Computed values

* MgCdHg2Se4 (magnesium cadmium mercury selenide) in I-42m, tetragonal: HSE06 calculated lowest direct bandgap 1.108 eV
* VAg5Zn4 intermetallic in P4/mmm, tetragonal: r2SCAN density of electronic states g(E) within roughly 0.2 eV on either side of the Fermi level 0.349 states/eV per atom, DOS spin polarization near EF 8.33 %, largest on-site spin moment 2.030 Bohr magnetons
* SrCu7O12 (strontium copper oxide) in Im-3, cubic: MACE-MPA-0 (machine-learned potential) lowest optical phonon frequency at Γ (imaginary shown as negative) 123.9 cm⁻¹
* TiCo7 intermetallic in Fm-3m, cubic: SevenNet-0 (machine-learned potential) lowest optical phonon frequency at Γ (imaginary shown as negative) 107.7 cm⁻¹
* neptunium phosphide (NpP) in Fm-3m, cubic: HSE06 (remark: doubtful) elastic stiffness coefficient c11 298.6 GPa, elastic stiffness coefficient c12 197.5 GPa, elastic stiffness coefficient c44 -26.22 GPa
* VNb3C2N2 in P3m1, trigonal: MACE-MPA-0 (machine-learned potential) (remark: without LO-TO splitting) maximum zone-center phonon frequency (no LO-TO splitting) 561 cm⁻¹
* TiCoCuNi intermetallic in F-43m, cubic: r2SCAN+SOC (remark: doubtful: a missing or small moment may come from starting with too little spin, or none) density of electronic states g(E) within roughly 0.2 eV on either side of the Fermi level 0.848 states/eV per atom
* Ca3W2N6 (calcium tungsten nitride) in I4/mmm, tetragonal, -1% equibiaxial strain in (001): r2SCAN calculated band gap 0.00 eV
* Sc4Co3 in R-3m: r2SCAN average volume per atom 16.7 A^3/atom
* Ca2SOCl2 in C2, monoclinic: LDA calculated band gap 1.67 eV
* In3Ag2Co2Sb3 in P3m1, on the lattice of In3Cu2Co2Sb3: optPBE-vdW density of electronic states g(E) within roughly 0.2 eV on either side of the Fermi level 0.530 states/eV per atom
* SrPdO3 (strontium palladium oxide) in P63/mmc, hexagonal: PBEsol electron effective mass m* 0.92 m₀
* CsCl-type CoSi in Pm-3m, -4.5% biaxial strain in the (001) plane: WC magnetic moment 0.18 Bohr magnetons per atom
* NbW2MoSe8 (niobium tungsten molybdenum selenide) in P3m1, trigonal: r2SCAN+rVV10 crystallographic density Dx 7.820 g/cm³, mean nearest-neighbour (NN) spacing 2.547 Å, lattice constant a 3.341 Å, c lattice constant 26.10 Å, mean bond length between the Se site and its 3 nearest neighbours 2.547 Å
* SnPb4S2Te3 in I4mm, tetragonal, -1.6% equibiaxial strain in (001): HSE06 perpendicular strain ε⊥ along the (001) normal 0.627 %
* Mg3Y4Ga intermetallic in P4/mmm, tetragonal, +1.5% equibiaxial strain in (001): r2SCAN average volume per atom 26.6 A^3/atom
* LaSmRh4Si4 (lanthanum samarium rhodium silicide) in Cmmm, orthorhombic, -0.5% equibiaxial strain in (010): CHGNet 0.3.0 (machine-learned potential) ⟨σ∥⟩ (tension positive) -0.478 GPa
* InGa4P4Sb in Cm, monoclinic: SevenNet-l3i5 (machine-learned potential) average volume per atom 23.5 A^3/atom
* AgSc2CSn in P4/mmm, tetragonal, in the unit cell of MgSc2CSn: WC calculated band gap 0.00 eV
* Ti2CoCuAl4 intermetallic in R-3m, rhombohedral, +1% equibiaxial strain in (11-20): r2SCAN average volume per atom 14.1 A^3/atom
* VMoB2 (vanadium molybdenum boride) in Cm, monoclinic: r2SCAN average volume per atom 9.7 A^3/atom
* Pd2AuIn intermetallic in P4/mmm, tetragonal: HSE06 (remark: doubtful: it includes the strain energy of another functional's geometry) formation energy -0.59 eV per atom
* CoNi2Li in P4/mmm: PBEsol formation energy 0.05 eV per atom
* MgCd3Zn2Te6 (magnesium cadmium zinc telluride) in Cm, monoclinic: PBEsol calculated band gap 0.90 eV
* W3Ru3AgAl in Pmm2: r2SCAN formation energy 0.28 eV per atom
* TaNb2Ni2Al7 intermetallic in Cm, monoclinic, at 16 gigapascals: r2SCAN average volume per atom 13.7 A^3/atom
* ZrRhGa in P-6m2: r2SCAN formation energy -0.80 eV per atom
* Mg3BN3 in P4/mmm, -2% biaxial strain in the (001) plane: LDA calculated lowest direct bandgap 0.697 eV
* V4O9 (vanadium oxide) in Pnma, orthorhombic, +1% [010] uniaxial strain: HISS (remark: doubtful) calculated band gap 1.93 eV
* Zr3Ir2Cu intermetallic in Cmmm, orthorhombic, uniaxial strain ∥ [001]: -4.5%, transverse dimensions constant: r2SCAN (remark: doubtful) E_strain 30.21 meV/atom
* SnPb8Si3 in P3m1: HSE06 calculated band gap 0.00 eV
* MgCdCl2 (magnesium cadmium chloride) in P63/mmc, hexagonal: rVV10 formation energy -1.43 eV per atom